{"formula": "Au₃Si", "sg": "#25", "xc": "GGA-PBEsol", "formation energy [eV/atom]": 0.09}
{"formula": "Ru₃Pt", "sg": "#221", "xc": "MS-B86bl", "formation energy [eV/atom]": 0.03}
{"formula": "MoAl", "sg": "#51", "xc": "r²SCAN+rVV10", "remark": "doubtful: it includes the strain energy of another functional's geometry", "formation energy [eV/atom]": -0.13}
{"formula": "CdSc₂InN", "sg": "#123", "xc": "N12", "formation energy [eV/atom]": -0.61}
{"formula": "Ta₈Pd", "sg": "#139", "xc": "HSE06", "formation energy [eV/atom]": -0.13}
{"formula": "IrPO₄", "sg": "#109", "xc": "WC", "remark": "doubtful: it includes the strain energy of another functional's geometry", "formation energy [eV/atom]": -1.20}
{"formula": "Al₂W₅", "sg": "#166", "xc": "PET-OMAD-S (machine-learned potential)", "formation energy [eV/atom]": 0.10}
{"formula": "Mg₂YRu₂", "sg": "#139", "xc": "GGA-PBEsol", "formation energy [eV/atom]": 0.15}
{"formula": "Sc3SeP2", "sg": "Immm", "xc": "r²SCAN", "formation energy [eV/atom]": -1.83}
{"formula": "RbAgS", "sg": "#187", "xc": "SCAN+rVV10", "formation energy [eV/atom]": -0.80}
{"formula": "VCo₃S₄", "sg": "#215", "xc": "r²SCAN", "formation energy [eV/atom]": -0.55}
{"formula": "BaNiLiGa", "sg": "#160", "xc": "HSE06", "formation energy [eV/atom]": -0.23}
{"formula": "Au₃SF₂", "sg": "#71", "xc": "rVV10", "formation energy [eV/atom]": -0.42}
{"formula": "Ti₂Rh₂CoNi₃", "sg": "#69", "xc": "r²SCAN", "formation energy [eV/atom]": -0.51}
{"formula": "Sn5CdSe6", "sg": "C2/m", "xc": "PET-MAD-S 1.6 (machine-learned potential)", "formation energy [eV/atom]": -0.45}
{"formula": "CsBrF₂", "sg": "#194", "xc": "r²SCAN+D3(BJ)", "formation energy [eV/atom]": -1.97}
{"formula": "Sc₂Ru₂Al", "sg": "#71", "xc": "GGA-PBEsol", "formation energy [eV/atom]": -0.49}
{"formula": "InGaBAlP4", "sg": "Pm", "xc": "rev-vdW-DF2", "remark": "doubtful: it includes the strain energy of another functional's geometry", "formation energy [eV/atom]": -0.20}
{"formula": "Hf₂ZrTe₅Se", "sg": "#8", "xc": "BEEF-vdW", "formation energy [eV/atom]": -0.90}
{"formula": "Al2AsP", "sg": "C222", "xc": "GGA-PBEsol", "formation energy [eV/atom]": -0.51}
{"formula": "RbK₂TlI₄", "sg": "#10", "xc": "HSE06", "formation energy [eV/atom]": -1.47}
{"formula": "Ti₃GeN₄O₂", "sg": "#1", "xc": "r²SCAN+D3(BJ)", "remark": "doubtful: it includes the strain energy of another functional's geometry", "formation energy [eV/atom]": -1.66}
{"formula": "Na₄AgI₅", "sg": "#71", "xc": "PET-MAD-S 1.6 (machine-learned potential)", "formation energy [eV/atom]": -1.36}
{"formula": "TlGa₃Al₂P₆", "sg": "#156", "xc": "LDA", "formation energy [eV/atom]": -0.34}